Calculated properties

TaGe [P213], arsenic substituting for germanium, 1 in 16; HSE06; density of states within about 0.4 eV of the Fermi level 0.263 states/eV per atom
InZnScY [F-43m], neutral indium vacancy, 32-atom cell; r²SCAN; mean outward shift of the defect site's first shell of neighbours -0.143 Å; largest shift of a host atom 0.393 Å
Sn2Ru3Sc [P-3m1], neutral tin vacancy (site 2 of 3), 36-atom cell; HSE06 (remark: doubtful); density of states within about 0.4 eV of the Fermi level 0.406 states/eV per atom
Al5GaSe6 [Cm]; rVV10 (remark: doubtful: it relaxed to a cell whose proportions differ from the given one's by over 8%); mean electron mass 0.42 m_e
Pt2NiCoZr4 [Pm]; SG4; volume 17.4 Å³/atom
ordered LaSe0.8S0.2 (100) surface [I4/mmm], 8.5 Å film; HISS; work function 2.30 eV
Cu2NiCo [P3m1]; HSE06; density of states within about 0.4 eV of the Fermi level 0.290 states/eV per atom; spin polarisation near the Fermi level -19.74 %; largest spin moment on one atom 1.868 μB
La4PtNiPd2 [Pmm2]; r²SCAN; mean distance from Ni to its 9 nearest neighbours 3.022 Å